DFT results

| Compound | Space group | System | Method | Remark | Result |
|---|---|---|---|---|---|
| tetragonal Ca3 Cd1 O4 | I4/mmm, #139 | - | r2SCAN | - | r2SCAN electronic dielectric constant 3.99 |
| tetragonal Co1 S5 Zn4 | I-4, #82 | temperature: 300 | r2SCAN | - | 4-phonon to total scattering rate ratio for heat-carrying modes (phonon BTE, r2SCAN, 300 K) 20.0 %; Λ at κ_cum/κ_L = 0.5 (r2SCAN phonon BTE, 300 K) 388.6 nm |
| monoclinic O11 Sr1 Ta2 V2 | Cc, #9 | - | r2SCAN | - | magnetic moment per atom 0.00 Bohr magnetons per atom |
| orthorhombic Ca1 Ni2 O4 | Pnma, #62 | - | r2SCAN | - | formation energy from the elements -1.73 eV per atom |
| tetragonal Mg31 O32 Zn1 | P4/mmm, #123 | - | r2SCAN | - | formation energy from the elements -2.93 eV per atom |
| monoclinic F4 Li1 Mo1 | P21/c, #14 | temperature: 300 | r2SCAN+U+rVV10 | without scattering by spins | maximum directional κ_L at 300 K from the r2SCAN+U phonon Boltzmann transport equation 3.48 W/mK; average lattice thermal conductivity of the isotopically pure crystal at 300 K (BTE, r2SCAN+U) 2.82 W/mK; κ_L along a at 300 K (BTE, r2SCAN+U) 2.33 W/mK; lattice contribution to the thermal conductivity along b at 300 K (Peierls–Boltzmann equation, r2SCAN with a Hubbard U correction) 2.81 W/mK; c-axis lattice thermal conductivity at 300 K from the Boltzmann transport equation with r2SCAN+U 3.48 W/mK |
| Tl4Si2Te5Se | C2 | - | r2SCAN+rVV10 | - | average volume per atom 35.2 A^3/atom |
| hexagonal Al1 O3 Rh1 | P63/mmc, #194 | - | r2SCAN | - | G-modulus 123 GPa; elastic modulus (E) 317 GPa |
| orthorhombic nickel diphosphide | Pnnm, #58 | (101) surface plane, NSP calculation | r2SCAN | - | surface energy per unit area 0.93 J m-2 |
| orthorhombic Be1 Ta4 Te4 | Pbam, #55 | - | rev-vdW-DF2 | - | formation energy from the elements -0.33 eV per atom |
| hexagonal As1 Sc2 Te1 | P63/mmc, #194 | - | PBEsol | - | average volume per atom 22.0 A^3/atom |
| tetragonal Al2 Zr3 | P42/mnm, #136 | - | PBEsol | - | logarithmic average phonon frequency ω_log 9.7 meV; intrinsic London penetration depth 109 nm; intrinsic coherence length ξ_0 19 nm; superconducting gap variation over the Fermi surface 78 %; λ × mean-squared phonon energy 187 meV² |
| rhombohedral Ge4 Mg4 Te9 Zn1 | R3m, #160 | - | r2SCANh | - | formation energy from the elements -0.50 eV per atom |
| monoclinic Pt1 S4 Sn1 | P2/c, #13 | - | r2SCAN+rVV10 | - | lattice contribution to the thermal conductivity at 300 K, maximized over direction (Boltzmann equation, r2SCAN functional) 33.50 W/mK |
| delafossite copper scandium oxide | R-3m, #166 | temperature: 300, grain: 20 | r2SCAN+U | - | maximum directional κ_L at 300 K from the r2SCAN+U phonon Boltzmann transport equation 32.39 W/mK; average lattice thermal conductivity of the isotopically pure crystal at 300 K (BTE, r2SCAN+U) 24.96 W/mK; 4-phonon to total scattering rate ratio τ_4ph⁻¹/τ_tot⁻¹ for heat-carrying modes (phonon BTE, r2SCAN+U, 300 K) 18.3 %; phonon mean free path at 50% cumulative lattice thermal conductivity at 300 K (BTE, r2SCAN+U) 60.7 nm; κ_L along a at 300 K (BTE, r2SCAN+U) 20.50 W/mK; lattice contribution to the thermal conductivity along b at 300 K (Peierls–Boltzmann equation, r2SCAN with a Hubbard U correction) 20.50 W/mK |
| cristobalite-type boron arsenate | - | - | DD-RSH-CAM with spin-orbit coupling | - | computed bandgap 9.54 eV |